Calculated properties

We ran GGA-PBEsol on the cobalt interstitial (Co_i) in sapphire (alumina) (lowest-energy structure on the migration pathway) (remark: not checked against measurements) and found that its relaxation volume ΔV_rel of the +3 charge state, Fermi energy at the valence band edge is 12.4 Å3 and its relaxation volume at charge +3, Fermi level at the bottom of the conduction band is 37.0 Å3.

We ran HSE06 on gallium-site sodium (NaGa) in GaAs (gallium arsenide) (most stable geometry for each charge state) and found that its relaxation volume ΔV_rel of the -2 charge state, Fermi energy at the valence band edge is 14.6 Å3, its relaxation volume at charge -2, Fermi level at the bottom of the conduction band is -22.9 Å3, its dΔE_f/dε for (001) in-plane biaxial strain (positive in tension), q = -2, εF = 0 at the VBM is -75 meV/% and its slope of defect formation energy vs. tensile strain, uniaxial stress along [110], charge -2, Fermi level at the valence band edge is -37 meV/%.

When Ga on Mg's site next to a vacancy of O in MgO in Fm-3m (in its lowest form at each charge) is calculated with DD-r²SCAN (remark: not checked against measurements), the relaxation volume ΔV_rel of the -1 charge state, Fermi energy at the valence band edge is 14.4 Å3, the relaxation volume at charge -1, Fermi level at the bottom of the conduction band is 4.1 Å3, the (dE_f/dε_∥)_min over orientations, (001) biaxial strain, tension positive, q = -1, EF = E_VBM is -261 meV/%, the biaxial strain coefficient of the defect formation energy ((001) plane, tensile positive), highest value over all orientations, charge state -1, Fermi energy at the valence-band edge is -211 meV/%, the strain derivative of the defect formation energy for uniaxial stress along [110] (tensile strain positive), charge state -1, EF at the VBM, minimum over defect orientations is -122 meV/% and the upper limit over orientations of the formation energy vs. tensile strain slope, uniaxial stress along [110], charge -1, Fermi energy at the valence band edge is -99 meV/%.

We ran HSE06 on a complex of gallium-site zinc and gallium-site silicon (ZnGa–SiGa) in GaP (gallium phosphide) (most stable geometry for each charge state) (remark: not checked against measurements) and found that its defect relaxation volume for q = 0 is -4.6 Å3, its biaxial strain coefficient of the defect formation energy ((001) plane, tensile positive), lowest value over all orientations, charge state 0 is 25 meV/%, its max. slope of formation energy vs. (001) biaxial tensile strain across orientational variants of the defect, charge 0 is 31 meV/%, its strain sensitivity of the defect formation energy under [110] uniaxial tensile stress, signed minimum over orientations (q = 0) is 12 meV/% and its maximum ∂E_form/∂ε over orientations, uniaxial tension along [110] with lateral relaxation, charge state 0 is 15 meV/%.

We ran HSE06 on the silver interstitial (Ag_i) in zinc-blende ZnS in #216 (lowest-energy structure on the migration pathway) (remark: a rival form or path lies close; not checked against measurements) and found that its relaxation volume ΔV_rel of the +1 charge state, Fermi energy at the valence band edge is 19.3 Å3 and its relaxation volume at charge +1, Fermi level at the bottom of the conduction band is 29.4 Å3.

When Al on Si's site next to interstitial H in alpha-quartz SiO2 in P3221 (in its lowest form at each charge) is calculated with DD-r²SCAN (remark: not checked against measurements), the defect relaxation volume for q = 0 is 11.1 Å3, the formation energy sensitivity to equibiaxial tensile strain in the (001) plane for the defect with charge 0, ∂E_form/∂ε is -53 meV/%, the strain sensitivity of the defect formation energy under [100] uniaxial tensile stress, signed minimum over orientations (q = 0) is -40 meV/% and the maximum ∂E_form/∂ε over orientations, uniaxial tension along [100] with lateral relaxation, charge state 0 is -5 meV/%.

We ran r²SCAN on interstitial oxygen (O_i) diffusion in Ta2C (tantalum hemicarbide) in #164 (at the energy maximum along the (001) in-plane migration path, 3 Ta and 1 C around O) (remark: rough, from a coarse k-mesh) and found that its defect relaxation volume is 8.1 Å3.

We ran r²SCAN on a complex of silicon on the carbon site and carbon-site fluorine (SiC–FC) in 4H-silicon carbide in #186 (most stable geometry for each charge state) (remark: not checked against measurements) and found that its defect relaxation volume for q = 0 is 20.8 Å3, its formation energy sensitivity to equibiaxial tensile strain in the (001) plane for the defect with charge 0, ∂E_form/∂ε is -313 meV/%, its strain sensitivity of the defect formation energy under [100] uniaxial tensile stress, signed minimum over orientations (q = 0) is -205 meV/% and its maximum ∂E_form/∂ε over orientations, uniaxial tension along [100] with lateral relaxation, charge state 0 is 10 meV/%.

When zinc-site antimony (SbZn) in ZnTe (zinc telluride) (most stable geometry for each charge state) is calculated with DD-r²SCAN (remark: not checked against measurements), the relaxation volume ΔV_rel of the +1 charge state, Fermi energy at the valence band edge is 29.1 Å3, the relaxation volume at charge +1, Fermi level at the bottom of the conduction band is 46.0 Å3, the dΔE_f/dε for (001) in-plane biaxial strain (positive in tension), q = +1, εF = 0 at the VBM is -84 meV/% and the slope of defect formation energy vs. tensile strain, uniaxial stress along [110], charge +1, Fermi level at the valence band edge is -42 meV/%.

When a complex of aluminum-site zinc and aluminum-site calcium (ZnAl–CaAl) in AlN (aluminum nitride) (most stable geometry for each charge state) is calculated with DD-r²SCAN (remark: the spin is unsure; not checked against measurements), the relaxation volume ΔV_rel of the +1 charge state, Fermi energy at the valence band edge is 15.9 Å3, the relaxation volume at charge +1, Fermi level at the bottom of the conduction band is 22.9 Å3, the dΔE_f/dε for (001) in-plane biaxial strain (positive in tension), q = +1, εF = 0 at the VBM is -295 meV/%, the strain derivative of the defect formation energy for uniaxial stress along [100] (tensile strain positive), charge state +1, EF at the VBM, minimum over defect orientations is -105 meV/% and the upper limit over orientations of the formation energy vs. tensile strain slope, uniaxial stress along [100], charge +1, Fermi energy at the valence band edge is -104 meV/%.

When the bound S–vacancy pair, with the vacancy on the Ni site, in Ni3Al (trinickel aluminide) in #221 (8 Ni and 4 Al around the sulfur atom) is calculated with r²SCAN (remark: run without spin, though r2SCAN would give the crystal moments; rough, from a coarse k-mesh), the defect relaxation volume is 2.2 Å3.

We ran DD-r²SCAN on a complex of a substitutional antimony dopant and a substitutional gallium dopant (SbSi–GaSi) in Si (silicon) (most stable geometry for each charge state) and found that its defect relaxation volume for q = 0 is 14.1 Å3, its formation energy sensitivity to equibiaxial tensile strain in the (001) plane for the defect with charge 0, ∂E_form/∂ε is -110 meV/%, its strain sensitivity of the defect formation energy under [110] uniaxial tensile stress, signed minimum over orientations (q = 0) is -53 meV/% and its maximum ∂E_form/∂ε over orientations, uniaxial tension along [110] with lateral relaxation, charge state 0 is -50 meV/%.

When a complex of the hydrogen interstitial and nitrogen on the oxygen site (H_i–N_O) in sinoite (disilicon dinitride oxide) (most stable geometry for each charge state) is calculated with HSE06 (remark: not checked against measurements), the relaxation volume ΔV_rel of the +1 charge state, Fermi energy at the valence band edge is -0.6 Å3 and the relaxation volume at charge +1, Fermi level at the bottom of the conduction band is 8.6 Å3.

We ran HSE06 on the beryllium interstitial (Be_i) in tetragonal germanium dioxide (lowest-energy structure on the migration pathway) (remark: not checked against measurements) and found that its relaxation volume ΔV_rel of the +2 charge state, Fermi energy at the valence band edge is 7.2 Å3 and its relaxation volume at charge +2, Fermi level at the bottom of the conduction band is 24.1 Å3.

When a complex of a carbon self-interstitial and a substitutional silicon dopant (C_i–Si_C) in cubic diamond (carbon) (most stable geometry for each charge state) is calculated with HSE06, the relaxation volume ΔV_rel of the -2 charge state, Fermi energy at the valence band edge is 19.1 Å3, the relaxation volume at charge -2, Fermi level at the bottom of the conduction band is 17.3 Å3, the (dE_f/dε_∥)_min over orientations, (001) biaxial strain, tension positive, q = -2, EF = E_VBM is -1236 meV/%, the biaxial strain coefficient of the defect formation energy ((001) plane, tensile positive), highest value over all orientations, charge state -2, Fermi energy at the valence-band edge is -483 meV/%, the strain derivative of the defect formation energy for uniaxial stress along [110] (tensile strain positive), charge state -2, EF at the VBM, minimum over defect orientations is -689 meV/% and the upper limit over orientations of the formation energy vs. tensile strain slope, uniaxial stress along [110], charge -2, Fermi energy at the valence band edge is -194 meV/%.

We ran r²SCAN on interstitial P in cubic BAs in F-43m (in the lowest form on its migration path) (remark: a rival form or path lies close; not checked against measurements) and found that its relaxation volume ΔV_rel of the +1 charge state, Fermi energy at the valence band edge is 27.3 Å3 and its relaxation volume at charge +1, Fermi level at the bottom of the conduction band is 26.2 Å3.

When interstitial Ru in cubic Y2O3 in Ia-3 (in the lowest form on its migration path) is calculated with GGA-PBEsol (remark: not checked against measurements), the relaxation volume ΔV_rel of the +2 charge state, Fermi energy at the valence band edge is 6.6 Å3 and the relaxation volume at charge +2, Fermi level at the bottom of the conduction band is 14.8 Å3.

We ran r²SCAN on a complex of phosphorus on the indium site and indium-site cadmium (PIn–CdIn) in InP (indium phosphide) (most stable geometry for each charge state) and found that its defect relaxation volume for q = 0 is -11.8 Å3, its biaxial strain coefficient of the defect formation energy ((001) plane, tensile positive), lowest value over all orientations, charge state 0 is 38 meV/%, its max. slope of formation energy vs. (001) biaxial tensile strain across orientational variants of the defect, charge 0 is 52 meV/%, its strain sensitivity of the defect formation energy under [110] uniaxial tensile stress, signed minimum over orientations (q = 0) is -6 meV/% and its maximum ∂E_form/∂ε over orientations, uniaxial tension along [110] with lateral relaxation, charge state 0 is 52 meV/%.

When O at a vacancy of Au near Au on Al's site in AuAl2 (purple plague) in #225 is calculated with r²SCAN, the point-defect relaxation volume from a 192-site supercell calculation is -4.5 Å3, the shortest defect–Al distance is 1.81 Å and the QTAIM charge of the O defect atom is -1.82 e.

We ran GGA-PBEsol on a substitutional lithium dopant (LiNb) in Nb (niobium) (remark: a doubtful electronic state; this method missed its lab check) and found that its defect relaxation volume is -2.9 Å3.

We ran HSE06 on the indium interstitial (In_i) in rhombohedral lanthanum aluminate (lowest-energy structure on the migration pathway) (remark: rough, as the host's stress is far from linear; depends on the cell's size; a rival form or path lies close; not checked against measurements) and found that its relaxation volume ΔV_rel of the +1 charge state, Fermi energy at the valence band edge is 31.8 Å3 and its relaxation volume at charge +1, Fermi level at the bottom of the conduction band is 30.4 Å3.

When a complex of a vacancy on the calcium sublattice and calcium-site scandium (VCa–ScCa) in CaF2 (calcium fluoride) in #225 (lowest-energy structure on the migration pathway) is calculated with HSE06 (remark: not checked against measurements), the relaxation volume ΔV_rel of the -1 charge state, Fermi energy at the valence band edge is 2.4 Å3 and the relaxation volume at charge -1, Fermi level at the bottom of the conduction band is -9.8 Å3.

When a complex of gallium-site tin and gallium-site manganese (SnGa–MnGa) in GaN (gallium nitride) (most stable geometry for each charge state) is calculated with r²SCAN (remark: the pair may not be bound; not checked against measurements), the relaxation volume ΔV_rel of the +2 charge state, Fermi energy at the valence band edge is 7.8 Å3, the relaxation volume at charge +2, Fermi level at the bottom of the conduction band is 19.2 Å3, the dΔE_f/dε for (001) in-plane biaxial strain (positive in tension), q = +2, εF = 0 at the VBM is -229 meV/%, the strain derivative of the defect formation energy for uniaxial stress along [100] (tensile strain positive), charge state +2, EF at the VBM, minimum over defect orientations is -105 meV/% and the upper limit over orientations of the formation energy vs. tensile strain slope, uniaxial stress along [100], charge +2, Fermi energy at the valence band edge is -54 meV/%.

When a complex of a vacancy on the oxygen sublattice and oxygen-site sulfur (VO–SO) in hafnon (hafnium silicate) (lowest-energy structure on the migration pathway) is calculated with r²SCAN (remark: not checked against measurements), the defect relaxation volume for q = 0 is 7.0 Å3.